First-principles data

AlAs8In7 (No. 25), neutral indium vacancy defect (site 4 of 5), 32-atom supercell, elemental reference states
functional: HSE06 hybrid DFT
formation enthalpy: 4.3 eV

MoSTe (No. 62), sulfur-site nitrogen, 1-in-8 replacement
functional: HSE03
computed ε(lowest unoccupied) − ε(highest occupied): 0.000 eV

CoNi5 (No. 187)
functional: MEAM (force field)
shear modulus (VRH average): 93.70 GPa
aggregate Young's modulus Y (VRH): 242.7 GPa
elastic stiffness coefficient c11: 337.7 GPa
elastic stiffness coefficient c12: 142.5 GPa
elastic stiffness coefficient c13: 111.9 GPa
elastic stiffness coefficient c33: 368.1 GPa

Au2Mg4Pd, (0001)-oriented film, ~15 Å thick, indexed on the ordered crystal's axes, outermost Mg replaced by Cd
functional: HSE06 hybrid DFT
workfunction: 3.9 eV